First-principles data

According to hybrid DFT (HSE06), KNaYScTe4 [P2/m, No. 10] has a theoretical density of 4.489 g cm⁻³, a mean nearest-neighbour distance of 3.100 Å, a unit-cell edge length a of 7.555 Å, a length of lattice vector b of 4.364 Å, a cell parameter along the c axis of 8.317 Å and a cell angle beta (conventional cell) of 107.7 degrees.
According to DFT (r2SCAN), TaNi2Si2 [I4/mmm, No. 139] (remark: without LO-TO splitting) has a highest optical phonon frequency at Γ of 566 cm-1.
At the PET-MAD-S 1.6 (machine-learned potential) level, Cd4S3Se [I4/mmm] (remark: without LO-TO splitting) shows a highest optical phonon frequency at Γ of 258 cm-1.
At the DFT (PBEsol) level, Sr2Al2O5 [C2/m, No. 12] shows a calculated band gap Eg of 3.97 eV.